Cr₂MoB₁₂ in No. 71 by rSCAN (remark: doubtful: it includes the strain energy of another functional's geometry) → mixing energy relative to CrB₄ and MoB₄ in the Immm structure 21.83 meV atom⁻¹